According to rev-vdW-DF2, TaGaSeCl4 [C2] (-3% uniaxial strain along [100]) has a theoretical Eg of 1.78 eV. According to HSE06, TaTiPd4Zn2 [No. 65] has a cell volume per atom of 15.0 Å^3/atom. According to PBEsol, GePb5C2 [No. 160] (remark: without LO-TO splitting) has a highest optical phonon frequency at Γ of 640 cm-1. According to PET-OMat-S (machine-learned potential), WNi2Al3 [No. 123] has an elastic modulus C44 of 119.8 GPa, a Poisson's ratio (Hill) of 0.329, a longitudinal wave speed cL in a polycrystal of 5.694 km s⁻¹, a transverse acoustic velocity vT in polycrystalline form of 2.872 km s⁻¹ and an elastic Debye temperature θD of 406.3 K. At the HSE06 level, ZrRuCoGa [No. 216] shows a bulk modulus B of 201 GPa. According to r2SCAN+D3(BJ), β-SeO2 (under biaxial strain of +1.6% in the (001) plane, other dimensions fixed) has a theoretical Eg^dir of 4.211 eV. According to rVV10, PoCl [No. 12] (remark: doubtful: the gap is so narrow that the bands may be inverted) has an average electron effective mass of 0.18 m_e. At the PBEsol level, Rb2SnCd2Te4 [No. 12] shows a static k value of 23.4. According to HSE06, Rb6H4IBr [C2/m] has a theoretical Eg of 4.23 eV. At the r2SCAN+D3(BJ) level, Sn3TeS3Se2 [P3m1] shows a theoretical Eg of 0.00 eV. At the LDA level, HPbSeCl [C2/m] (+3% biaxial strain in the (001) plane) shows a cell volume per atom of 23.1 Å^3/atom. At the HISS+SOC level, Ca2Pb3O8 [C2/m] shows a theoretical Eg^dir of 3.276 eV.